When an O atom (bonded to 1 Ga and 2 Zn at 1.90 to 1.96 Å) in low-density a-InGaZnO₄ model with ρ = 5.24 g·cm⁻³ (sample 6, generated by quenching, no defect introduced) is calculated with LAK on r²SCAN geometries (remark: such values missed their lab check; a learned potential made the glass), the NQCC C_Q for ¹⁷O is -2.69 MHz. When an O atom (bonded to 2 Ga and 1 Zn; 2.99 Å from the defect) at interstitial H (charge +1; as a hydroxyl; nearest metals Zn at 2.2 Å, Zn at 2.4 Å, Ga at 2.4 Å, Zn at 2.5 Å and Zn at 2.5 Å) in amorphous phase of In-Ga-Zn-O with 1:3:2 cation stoichiometry is calculated with HSE06 on r²SCAN geometries (remark: such values missed their lab check; a learned potential made the glass), the NQCC C_Q for ¹⁷O is 4.00 MHz. We ran r²SCAN with semicore states on an O atom (bonded to 3 Ga at 1.83 to 2.08 Å) in amorphous In-Ga oxide (In:Ga = 1:2) (defect-free, quenched sample 2) (remark: such values missed their lab check; a learned potential made the glass) and found that its NQCC C_Q for ¹⁷O is 4.00 MHz. We ran DFT-r2SCAN on an O atom (bonded to 4 Ga; 2.96 Å from the defect) at an O vacancy holding one H (charge +1; as H on metal; the missing O was bonded to 3 Ga; nearest metals Ga at 1.9 Å, Ga at 2.2 Å, Ga at 2.3 Å, Ga at 3.3 Å and Ga at 3.7 Å) in amorphous Ga₂O₃ (a-Ga₂O₃) (remark: such values missed their lab check; a learned potential made the glass) and found that its NQCC C_Q for ¹⁷O is 2.47 MHz and its EFG asymmetry parameter η is 0.39. When an O atom (bonded to 3 In and 1 Ga; 2.72 Å from the defect) at an O vacancy (charge 0; the missing O was bonded to 1 In and 2 Ga; nearest metals Ga at 1.6 Å, Ga at 1.6 Å, In at 2.1 Å, Zn at 3.2 Å and In at 3.2 Å) in amorphous In-Ga-Zn oxide (In:Ga:Zn = 2:1:1) is calculated with DFT-r2SCAN (remark: such values missed their lab check; a learned potential made the glass), the NQCC C_Q for ¹⁷O is -2.53 MHz and the EFG asymmetry parameter η is 0.88. We ran LAK on r²SCAN geometries on an O atom (neighbours Zn at 1.92 Å (which has 4 O), Zn at 1.99 Å (3 O), Zn at 2.09 Å (4 O); H at 2.29 Å; 1.69 Å from the defect) at an O vacancy holding one H (charge -1; as H on metal; the missing O was bonded to 1 In, 1 Ga and 2 Zn; nearest metals Zn at 1.9 Å, Ga at 1.9 Å, In at 2.2 Å, Zn at 2.3 Å and Zn at 3.4 Å) in amorphous phase of In-Ga-Zn-O with 5:1:6 cation stoichiometry (remark: such values missed their lab check; a learned potential made the glass; it may ionize in a larger cell; metals trap two of the electrons, and in HSE06 such forms are almost never as stable as charge +1) and found that its NQCC C_Q for ¹⁷O is -4.87 MHz and its EFG asymmetry parameter η is 0.69. We ran LAK on r²SCAN geometries on an O atom (of a hydroxyl; neighbours Zn at 2.10 Å (which has 5 O), In at 2.23 Å (5 O), Ga at 2.30 Å (4 O); H at 0.970 Å; 0.97 Å from the defect) at interstitial H (charge -1; as a hydroxyl; nearest metals Zn at 2.5 Å, Ga at 2.5 Å, In at 2.7 Å, Ga at 2.8 Å and Ga at 2.8 Å) in amorphous In-Ga-Zn oxide (In:Ga:Zn = 2:2:1) (remark: such values missed their lab check; a learned potential made the glass; metals trap two of the electrons, and in HSE06 such forms are almost never as stable as charge +1) and found that its NQCC C_Q for ¹⁷O is -5.63 MHz and its EFG asymmetry parameter η is 0.66. We ran HSE06 on r²SCAN geometries on an O atom (bonded to 2 In and 2 Zn at 2.00 to 2.29 Å) in In-Zn-O in the amorphous phase (In:Zn at. ratio 1:3) (sample 3, generated by quenching, no defect introduced) (remark: such values missed their lab check; a learned potential made the glass) and found that its NQCC C_Q for ¹⁷O is 1.86 MHz.